Calculated properties

Formula  Case  Functional  Remark  Base-10 logarithm of the per-site reverse rate constant in s⁻¹ at 300 °C and unit coverages
conversion of surface-bound N₂O to surface-bound N₂ and one O adatom on Mo(110) with acac preadsorbed at an areal density of 2.3 nm⁻²  1.75 nm² cell, acac: acetylacetonate  harmonic transition-state theory on RPBE//rev-vdW-DF2  the layer rearranges into a higher form than its reference, and a lower one may exist; the layer has a lower arrangement that the search missed  -11.7